Computed values

1. Fe₉Mn₃B₂P₄ (P-62m): GGA-PBE total magnetic moment per atom 1.38 μB per atom
2. ZnCuLiS₂ (P3m1): r²SCANh calculated minimum direct band gap 1.66 eV, calculated density 4.01 g/cm^3, ΔE vs. competing phases 53 meV/atom
3. CoK₃O₄ (I-42m): r²SCAN+rVV10 calculated band gap 1.13 eV
4. BiKP₂O₇ (P1): r²SCAN mean atomic volume 15.4 Å³ per atom
5. CdMg₂CaS₄ (Pmn2₁): r²SCAN formation energy -1.56 eV atom⁻¹
6. TaSCl (P6₃mc): r²SCAN+rVV10 total magnetic moment per atom 0.00 μB per atom
7. CsYC₂N₄ (R-3m): HSE calculated minimum direct band gap 4.32 eV
8. AuLuO₂ (R-3m): r²SCANh calculated band gap 3.52 eV
9. Cs3FeF6 (Fm-3m): r²SCAN+U total magnetic moment per atom 0.00 μB per atom
10. Mn₂PN₄ (Fd-3m): r²SCAN total magnetic moment per atom 0.72 μB per atom
11. PbAu₂Ca₂Sr₄ (Immm): r²SCAN calculated band gap 0.00 eV
12. NiCaF₅ (C2/m): r²SCAN+U mean atomic volume 13.1 Å³ per atom
13. MgLiKCl₄ (Imma): a learned potential, which relaxed it where DFT didn't V (MLIP-relaxed) 24.93 Å³ per atom, formation energy (MLIP relaxation, no DFT) -2.127 eV atom⁻¹, energy above hull (E_hull) from relaxation with only a machine learning interatomic potential 103 meV/atom
14. Rb3FeSe2I2 (I-4m2): r²SCAN+rVV10 calculated density 4.51 g/cm^3, ΔE vs. competing phases 74 meV/atom, cohesive energy (E_coh) 3.21 eV atom⁻¹
15. Bi₂Au₃CaCs (P-3m1): r²SCAN+rVV10 shear modulus G 7.6 GPa, elastic modulus (E) 19.9 GPa
16. GdCu2In (Fm-3m): GGA-PBE calculated density 8.82 g/cm^3, ΔE vs. competing phases 32 meV/atom, cohesive energy (E_coh) 3.57 eV atom⁻¹, total density of states (TDOS) at E_F 0.39 per eV per atom
17. Li2EuTe2 (P-3m1): GGA-PBE largest atomic magnetic moment 6.89 Bohr magnetons, J_s 0.58 T, min(E_non-FM) − E_FM 0.0 meV per magnetic atom
18. GdGaAl (P-6m2): r²SCAN calculated density 6.45 g/cm^3, ΔE vs. competing phases 28 meV/atom, cohesive energy (E_coh) 4.11 eV atom⁻¹, total density of states (TDOS) at E_F 0.41 per eV per atom
19. KNiO2 (Ima2): r²SCAN+U maximum altermagnetic spin splitting 0.38 eV, average altermagnetic (AM) splitting of opposite-spin bands 0.048 eV, energy by which the lowest altermagnetic ordering is favored over its best non-AM competitor 62.6 meV per magnetic atom
20. Cu3GeO5 (P2/m): r²SCAN calculated density 6.16 g/cm^3, ΔE vs. competing phases 43 meV/atom, cohesive energy (E_coh) 4.38 eV atom⁻¹
21. BiTlRh₂ (P-6m2): r²SCAN total magnetic moment per atom 0.00 μB per atom
22. InKS₂ (R-3m): r²SCAN calculated density 3.77 g/cm^3, ΔE vs. competing phases 34 meV/atom, cohesive energy (E_coh) 3.42 eV atom⁻¹
23. Tl₂TeBr₆ (P4/mnc): r²SCAN total magnetic moment per atom 0.00 μB per atom
24. KMn3O6 (Cm), transition: Néel: r²SCAN+U fit to orders, mean field mean-field Néel temperature T_N from energy mapping 125 K
25. uranium monosilicide (Imma): the free ion's multiplets free-ion μ_eff of the f ion at 300 K 3.8 Bohr magnetons
26. CrInSe₂ (P6₃/mmc): r²SCAN calculated density 5.94 g/cm^3, ΔE vs. competing phases 63 meV/atom, cohesive energy (E_coh) 3.38 eV atom⁻¹, total density of states (TDOS) at E_F 0.22 per eV per atom
27. YLaCl₆ (P-3): r²SCAN calculated density 3.59 g/cm^3, ΔE vs. competing phases 17 meV/atom, cohesive energy (E_coh) 4.67 eV atom⁻¹
28. Mn₂Ba₂GeSb₃ (Imm2): r²SCAN mean atomic volume 30.5 Å³ per atom
29. LaAu2Ga (Cmcm): GGA-PBE shear modulus G 21.5 GPa, elastic modulus (E) 60 GPa
30. LaTlO₂ (R-3m): r²SCAN+rVV10 formation energy -2.49 eV atom⁻¹
31. K2MnF5 (C2/m): r²SCAN+U total magnetic moment per atom 0.00 μB per atom
32. Y₄N₃ (Pm-3m): r²SCAN total magnetic moment per atom 0.00 μB per atom